Simulation summary

At the r2SCAN meta-GGA level, Zr5TiZn3 [P63/mcm] shows a bulk resistivity times mean free path along the axis where the product is largest of 71.5 ×10⁻¹⁶ Ω m².